Simulation summary

substitutional Zr on the Zn site at the 180° domain wall lying in the (21-30) plane of wurtzite ZnO, IDB* with kinks 2.5 u.c. apart, migration step = shift of the existing kinks, q = +2, A_wall = 89 Å² per defect by r²SCAN+rVV10 -> shortest bond distance around Zr at the energetically preferred domain-wall site 1.98 Å, Bader charge of Zr at its most stable site at the domain wall 2.58 e, shortest Zr bond length in the preferred domain 1.98 Å, QB(Zr), lower-energy domain 2.53 e